Simulation summary

Crystal	Method	Remark	Thermochemical threshold at 0 K [eV]
gas-phase dissociative ionization e⁻ + ScCl2(SMe) → ScCl2 + SMe⁺ + 2 e⁻	B2GP-PLYP-D3(BJ)//ωB97X-D3(BJ)	not checked against measurements	13.01
dissociative ionization of gaseous SiCl2BrI into SiCl2I + Br⁺ + 2 e⁻ by electron impact	CCSD(T)//ωB97X-D3(BJ)	not checked against measurements	15.45